InNbHfC (P-3m1), neutral C monovacancy (next to 6 Nb), 32-atom cell by rev-vdW-DF2 → density of states within about 0.4 eV of the Fermi energy 0.514 states/eV per atom